Simulation summary

Task: estimate the r2SCAN result for GaZr4N3 (space group P6_3/mmc) (face: (0 0 1), rich: N).
Answer: surface energy of the most stable (001) termination in the N-rich limit 2.08 J/m^2 and Φ of the (001) surface (lowest-energy termination, N-rich limit) 4.26 eV

Q: What does r2SCAN give for Zr2AlN (space group P6_3/mmc) (face: (0 0 1), rich: N)?
A: The surface energy of the most stable (001) termination in the N-rich limit is 2.21 J/m^2 and the Φ of the (001) surface (lowest-energy termination, N-rich limit) is 3.99 eV.